Calculated properties

In6NPSb4 [Pmm2], Sn substituting for Sb (site 1 of 2), 1 in 8 | GGA-PBEsol | energy of substitution: 0.53 eV
A15 Nb₃Pt, point defect Li_Nb, sublattice concentration 1/24 | rMS-RPBEl (remark: doubtful: it includes the strain energy of another functional's geometry) | energy of substitution: 0.86 eV